Calculations on Ag₂AlGaSe₆Zn₂ [P1, triclinic] with DFT (PBEsol) (remark: doubtful: the gap is so narrow that the bands may be inverted) yield an average electron effective mass of 0.07 m0.
With r2SCAN meta-GGA, we obtain for F₃In [R-3c, rhombohedral] (ε_biax = -3% in the (0001) plane) an average electron effective mass of 0.49 m0.
Calculations on Be₂CdS₂Se [R3m, rhombohedral] with r2SCAN-L yield an average electron effective mass of 0.28 m0.
With GLLB-SC, we obtain for GeO₈Ti₂Zr [Cm, monoclinic] (pressurized to 2.5 GPa) an average electron effective mass of 1.50 m0.
Calculations on H₃LiO₂ [C2/m, monoclinic] (ε_biax = -1.5% in the (001) plane) with HSE06+D3 yield an average electron effective mass of 0.55 m0.
With GLLB-SC, we obtain for Al₆SSe₅ [P3m1, trigonal] (under biaxial strain of +3% in the (0001) plane, other dimensions fixed) an average electron effective mass of 0.54 m0.
Calculations on cotunnite HfO2 [Pnma] (+3% biaxial strain in the (001) plane) with DFT (PBEsol) yield an average electron effective mass of 0.82 m0.
Calculations on AgBaLuS₃ [Cmcm, orthorhombic] (ε_biax = +0.5% in the (001) plane) with r2SCAN meta-GGA yield an average electron effective mass of 0.64 m0.
With SCAN, we obtain for NaLaSn2O6 [P4/mmm] an average electron effective mass of 0.24 m0.
With HISS, we obtain for Nb₃O₁₀V [Pm, monoclinic] an average electron effective mass of 1.90 m0.
Calculations on wurtzite AlN (shear strain of +2.25% between the [11-20] and [1-100] directions) with WC yield an average electron effective mass of 0.30 m0.
With DFT (PBEsol), we obtain for KP₂TlZn₂ [P-3m1, trigonal] an average electron effective mass of 0.31 m0.
With MS2, we obtain for Cu₂S₂Se₂SiZn [Fmm2, orthorhombic] (pressurized to 4 GPa) an average electron effective mass of 0.19 m0.
Calculations on CO₃Pb [Pmmn, orthorhombic] (pressurized to 2 GPa) with rev-vdW-DF2 yield an average electron effective mass of 1.45 m0.
Calculations on Ca₂CrNbO₆ [C2/m, monoclinic] with r2SCAN meta-GGA yield an average electron effective mass of 0.76 m0.
Calculations on As₂BaO₄ [R-3m, rhombohedral] with TASK yield an average electron effective mass of 2.04 m0.
With DFT-LDA, we obtain for AlInO₇Zn₄ [P6₃/mmc, hexagonal] an average electron effective mass of 0.24 m0.
Calculations on CdAs2 [I4122] (-1.6% biaxial strain in the (100) plane) with GLLB-SC yield an average electron effective mass of 0.10 m0. In the lab, unstrained CdAs2 (I4122) shows an electron mass of 0.2 m_e.
With rev-vdW-DF2, we obtain for ZrMo2O8 [P-3m1] (at 6 GPa) an average electron effective mass of 0.86 m0.
Calculations on CN [Pnnm, orthorhombic] with HSE06 hybrid DFT (remark: doubtful: the k-points may have missed a band edge, or a crossing of bands) yield an average electron effective mass of 0.98 m0.
Calculations on K2Li2HfS4 [C2/m] (+2.25% shear strain between [010] and [001]) with r2SCAN+rVV10+SOC (remark: doubtful) yield an average electron effective mass of 0.55 m0.
With rev-vdW-DF2, we obtain for HfPtS₆Sn [P3m1, trigonal] an average electron effective mass of 0.50 m0.
With MVS, we obtain for Cd₂Hg₂SSe₃ [P3m1, trigonal] an average electron effective mass of 0.12 m0.
With PBEsol+D3(BJ)-ATM, we obtain for CaOF [C2/m] an average electron effective mass of 1.34 m0.
Calculations on Al₂GaIn₃P₆ [C222, orthorhombic] with r2SCAN meta-GGA (remark: doubtful) yield an average electron effective mass of 0.19 m0.
Calculations on Mo₂S₇TeW₂ [P3m1, trigonal] with HSE06+D3 yield an average electron effective mass of 0.39 m0.
With r2SCAN meta-GGA, we obtain for Ba₂LaO₆Ta [R-3, rhombohedral] (+1.5% [1-100] uniaxial strain) (remark: doubtful) an average electron effective mass of 0.77 m0.
With PBEsol+SOC, we obtain for CdLi₂MgN₂ [R3m, rhombohedral] an average electron effective mass of 0.11 m0.
With LAK, we obtain for N₁₀Ta₃V₃ [Amm2, orthorhombic] (remark: doubtful) an average electron effective mass of 1.00 m0.
Calculations on Sr6AsP2At3 [C2/m] with DFT (PBEsol) (remark: doubtful) yield an average electron effective mass of 0.42 m0.
Calculations on CdMgO₆Zn₄ [P3, trigonal] with vdW-DF-C09 yield an average electron effective mass of 0.17 m0.
Calculations on C₂H₄O₂SSe [Pc, monoclinic] (-1% [010] uniaxial strain) with rVV10 yield an average electron effective mass of 1.00 m0.